crystal, system, theory, remark, result
bond-breaking step Mo(OH)Cl4* → MoCl4* + OH* on the Mo/Si-terminated (110) slab of tetragonal MoSi2, -, r2SCAN+rVV10//rev-vdW-DF2, the same calculation in rev-vdW-DF2 missed its lab check, transition-state energy relative to the adsorbed reactant 0.84 eV
reaction Ni(tmeda)Cl2* → Ni(CH3N(CH2)CH2CH2N(CH3)CH3)Cl2* + H* on Al/Ni-terminated NiAl(110) precovered with 3.0 CH3CH(CH2)CH3 per nm², "1.64 nm² cell, tmeda: tetramethylethylenediamine", RPBE//rev-vdW-DF2, "the barrier may be far too high, as the path may not begin at the reactant's lowest pose; the barrier may be too low, as DFT didn't follow the whole path; may be bound too weakly, as this method favours another spin; the reactant is unbound in this method, so this means little", transition-state energy relative to the adsorbed reactant 3.10 eV
elementary step MoO2I2* → MoO2I* + I* on NH-covered Mo(321) with 12.6 preadsorbed NH per nm², 1.11 nm² surface supercell, RPBE//rev-vdW-DF2, it may split as it lands, transition-state energy relative to the adsorbed reactant 0.41 eV
reaction Al(acac)(CH3)2* → Al(CH3)2* + acac* on Al/Cu-terminated η2-CuAl(001) (axes b < c < a), acac: acetylacetonate, r2SCAN+rVV10//rev-vdW-DF2, "the same calculation in rev-vdW-DF2 missed its lab check; only an estimate, as no saddle converged", "transition-state energy relative to the adsorbed reactant 1.45 eV; apparent activation barrier, referenced to the gas-phase reactant -0.94 eV"
the reaction SiH(CH3)3* → Si(CH3)3* + H* on Ir(111) precovered with 3.1 acac per nm², "1.61 nm² cell, acac: acetylacetonate", optB88-vdW//rev-vdW-DF2, "the same calculation in rev-vdW-DF2 missed its lab check on clean surfaces' barriers; the layer has a lower arrangement that the search missed; the barrier may be too high, as the path starts above the reactants' lowest state; the layer rearranges into a higher form than its reference, and a lower one may exist; the search may have missed a lower arrangement of the layer", "transition-state energy relative to the adsorbed reactant 1.25 eV; apparent activation barrier, referenced to the gas-phase reactant 0.77 eV"
CH3CHCH2* dissociation to CH2CHCH2* and H* on the Al/Rh-terminated RhAl(110) surface at a preadsorbed Al(CH3) coverage of 5.9 nm⁻², 1.01 nm² surface supercell, r2SCAN+rVV10//rev-vdW-DF2, "the same calculation in rev-vdW-DF2 missed its lab check on clean surfaces' barriers; the layer rearranges into a higher form than its reference, and a lower one may exist", "transition-state energy relative to the adsorbed reactant 2.53 eV; apparent activation barrier, referenced to the gas-phase reactant 2.31 eV"
SiH4* → SiH3* + H* step on Si-terminated t-WSi2(112) at a N(CH3)2 precoverage of 4.0 nm⁻², 1.24 nm² surface supercell, r2SCAN+rVV10//rev-vdW-DF2, the same calculation in rev-vdW-DF2 missed its lab check on clean surfaces' barriers, "transition-state energy relative to the adsorbed reactant 0.68 eV; ETS − E(separately adsorbed products) 1.44 eV; apparent activation barrier, referenced to the gas-phase reactant 0.43 eV"
the reaction Cu(acac)2* → Cu(acac)* + acac* on Al-terminated θ-CuAl2(001) precovered with 2.7 CH3CH(CH2)CH3 per nm², "1.83 nm² cell, acac: acetylacetonate", RPBE//rev-vdW-DF2, "the surface itself rearranges; the layer rearranges into a higher form than its reference, and a lower one may exist; it may split as it lands; the search may have missed a lower arrangement of the layer", transition-state energy relative to the adsorbed reactant 0.22 eV